L21 ThAu2In / r2SCAN, with faces that PET-OMat relaxed and DFT didn't / E_form (5 nm NP, MLFF-only slab relaxation): -0.529 eV per atom